We ran PBEsol on FeCoPt5 (R3m) (uniaxial strain ε = +0.5% along [0001]) and found that its DOS within ~0.2 eV of EF is 1.008 states/eV per atom, its spin polarization near EF is -22.06 %, its maximum atom-resolved spin moment is 2.923 Bohr magnetons, its ΔE vs. the undeformed cell is 0.272 meV/atom and its σ (uniaxial, tension positive) is 1.530 GPa.
We ran SOGGA on BaSrIn2 (R3m) and found that its DOS within ~0.2 eV of EF is 0.447 states/eV per atom and its average Fermi velocity is 2.566 10⁵ m/s.
When TiRu5Al4 (P4/mmm) is calculated with PBEsol, the DOS within ~0.2 eV of EF is 0.758 states/eV per atom.
When Ca2PtNi3 (R-3m) is calculated with r²SCAN+rVV10, the DOS within ~0.2 eV of EF is 0.845 states/eV per atom.
When Ge2SnSe2Te2 (C2/m) is calculated with rev-vdW-DF2, the DOS within ~0.2 eV of EF is 0.399 states/eV per atom.
We ran r2SCAN on Y4SnN5 (I4/m) and found that its DOS within ~0.2 eV of EF is 0.237 states/eV per atom.
When LaCu3P2 (P-3m1) is calculated with vdW-DF, the DOS within ~0.2 eV of EF is 0.088 states/eV per atom.
We ran vdW-DF2 on Cu5Si (C2/m) and found that its DOS within ~0.2 eV of EF is 0.306 states/eV per atom.